DFT-r2SCAN predicts that Y<sub>2</sub>PtAu [Pmc2<sub>1</sub>, orthorhombic] has a Pt-site V<sub>zz</sub> of -17.3 ×10²¹ V/m², an asymmetry parameter of the electric field gradient at Pt of 0.70, an Au-site V<sub>zz</sub> of -18.7 ×10²¹ V/m², an asymmetry parameter of the electric field gradient at Au of 0.92, an absolute value of eQV_zz/h at the gold nucleus of 247 MHz and a highest-frequency Au NQR line of 140 MHz.

DFT-r2SCAN gives Pd<sub>2</sub>Pt<sub>3</sub>Cu<sub>2</sub> [C2/m, monoclinic] an asymmetry parameter of the electric field gradient at Pd of 0.49.

r2SCAN+rVV10 and r2SCAN predicts that silicon diselenide [P2<sub>1</sub>/c, monoclinic] has an e⁻ polaron eff. mass of 1.6 mₑ, a hole polaron coupling constant (Froehlich alpha) of 1.38, a polaronic binding energy of a hole of 64 meV and a hole polaron effective mass of 5.6 mₑ.

DFT-r2SCAN predicts that the 193Ir Mössbauer spectrum of BaIrV2O8 [P-3] has a ΔE<sub>Q</sub>(Ir) of 5.17 mm/s, an Ir-site V<sub>zz</sub> of 33.5 ×10²¹ V/m² and an asymmetry parameter of the electric field gradient at Ir of 0.00.

r2SCAN+rVV10 predicts that C<sub>2</sub>H<sub>12</sub>Cl<sub>4</sub>N<sub>4</sub>O<sub>2</sub>OsS<sub>2</sub> [P-4, tetragonal] has an Os-site V<sub>zz</sub> of 31.7 ×10²¹ V/m², an asymmetry parameter of the electric field gradient at Os of 0.53, an absolute value of eQV_zz/h at the osmium nucleus of 659 MHz, a highest-frequency Os NQR line of 345 MHz, a C-site V<sub>zz</sub> of 3.19 ×10²¹ V/m² and an asymmetry parameter of the electric field gradient at C of 0.08.

DFT-r2SCAN predicts that Sc<sub>2</sub>HfIr<sub>3</sub> [Cmmm, orthorhombic] has a Hf-site V<sub>zz</sub> of -6.61 ×10²¹ V/m² and an asymmetry parameter of the electric field gradient at Hf of 0.54.

r2SCAN with spin–orbit coupling gives Hf<sub>2</sub>CoGa [P2<sub>1</sub>/m, monoclinic] a Co orbital magnetic moment (spin quantization axis along [1 0 0.31]) of 0.063 μB.

DFT-r2SCAN predicts that CaAuZn<sub>5</sub> [Pnma, orthorhombic] has an Au-site V<sub>zz</sub> of -10.3 ×10²¹ V/m² and an asymmetry parameter of the electric field gradient at Au of 0.26.

r2SCAN+rVV10 with HSE06 band edges predicts that PbS(100) [Fm-3m] on XeF<sub>3</sub>(11-1) [P2<sub>1</sub>/c] (remark: this method missed its lab check) has a conduction-band edge of the film above that of the substrate of -0.37 eV.

DFT-r2SCAN gives the 197Au Mössbauer parameters of Sr<sub>3</sub>AuAl<sub>3</sub>Ge<sub>2</sub> [P-62m, hexagonal] a ΔE<sub>Q</sub>(Au) of -0.07 mm/s, an Au-site V<sub>zz</sub> of -0.70 ×10²¹ V/m² and an asymmetry parameter of the electric field gradient at Au of 0.00.

r2SCAN+rVV10 gives Hg2TaF6 [Cmmm] a luminous transmittance T<sub>lum</sub> for a 10 nm thin film of 85 %.

HSE06 with spin–orbit coupling gives electrons in ZnGeAsP [R3m] a peak relaxation-time-normalized power factor at 600 K with S at least 100 μV K⁻¹ in absolute value of 29 ×10¹⁰ W/(m K² s).

DFT-r2SCAN gives CrNi5Pt2 [Pbam] a ΔE<sub>f</sub> of -0.1 eV atom⁻¹.

HSE06 with spin–orbit coupling predicts that mobile holes (h⁺) in Hf<sub>3</sub>Ir<sub>5</sub>B<sub>2</sub> [P4/mbm, tetragonal] has a thermoelectric power at 900 K and a carrier density of 1e+18 cm⁻³ of -3 uV/K, a thermoelectric power at 900 K and a carrier density of 1e+19 cm⁻³ of -3 uV/K and a thermoelectric power at 900 K and a carrier density of 1e+20 cm⁻³ of -3 uV/K.

r2SCAN with spin–orbit coupling gives Zr<sub>2</sub>FePt<sub>9</sub> [P4/mmm, tetragonal] an orbital contribution to the Fe magnetic moment with spins oriented along the a axis of 0.049 μB and a Fe orbital moment for magnetization along the c axis of 0.055 μB.

DFT-r2SCAN predicts that BaSrAg [C2/m, monoclinic] has a plasma frequency of 2.06 eV, an rms band velocity at the Fermi level of 2.94 ×10⁵ m/s, a figure of merit ρ<sub>0λ</sub> of 37.3 ×10⁻¹⁶ Ω m², a lowest free-carrier plasma energy of 1.47 eV, a max. plasma freq. of 2.48 eV and a resistivity × MFP along the best axis of 27.6 ×10⁻¹⁶ Ω m².

DFT-r2SCAN predicts that the 197Au Mössbauer spectrum of Sr2Au3Ga6 [P-62m] has a ΔE<sub>Q</sub>(Au) of -1.21 mm/s, an Au-site V<sub>zz</sub> of -10.9 ×10²¹ V/m² and an asymmetry parameter of the electric field gradient at Au of 0.50.

DFT-r2SCAN predicts that V<sub>5</sub>Mn [Cmmm, orthorhombic] has an elastic stiffness C13 of 55.3 GPa.

r2SCAN with spin–orbit coupling predicts that NiRh<sub>9</sub>Ir<sub>2</sub> [P4/mmm, tetragonal] has a Ni orbital moment for magnetization along the c axis of 0.046 μB and an Ir orbital moment for magnetization along the c axis of 0.017 μB.

DFT-r2SCAN gives antiperovskite Ni<sub>3</sub>PdN a spin-wave stiffness of 650 meV Å² and an exchange stiffness parameter of 9.3 pJ/m.

DFT-r2SCAN predicts that Ba<sub>2</sub>Pd<sub>6</sub>AuBi [R-3, rhombohedral] has an Au-site V<sub>zz</sub> of 44.2 ×10²¹ V/m², an asymmetry parameter of the electric field gradient at Au of 0.00, an absolute value of eQV_zz/h at the gold nucleus of 584 MHz and a highest-frequency Au NQR line of 292 MHz.

r2SCAN+rVV10 gives P63/mmc NiSb(0001) on P42/mnm Ti2N(110) (remark: the work of separation and contact potential missed their lab checks) an interface separation energy of 3.81 J m⁻² and a Φ(film) − Φ(substrate) of 1.03 eV.

DFT-r2SCAN predicts that FeCr<sub>2</sub>SeS<sub>3</sub> [Cm, monoclinic] has a mean atoms-in-molecules (AIM) basin volume for Fe of 10.9 Å3, a mean atoms-in-molecules (AIM) basin volume for Cr of 9.7 Å3, a mean atoms-in-molecules (AIM) basin volume for Se of 24.7 Å3 and a mean atoms-in-molecules (AIM) basin volume for S of 22.8 Å3.

DFT-r2SCAN gives the 197Au Mössbauer parameters of LaAu(CO<sub>3</sub>)<sub>2</sub> [C2/c, monoclinic] a ΔE<sub>Q</sub>(Au) of -3.61 mm/s, an Au-site V<sub>zz</sub> of -33.9 ×10²¹ V/m² and an asymmetry parameter of the electric field gradient at Au of 0.16.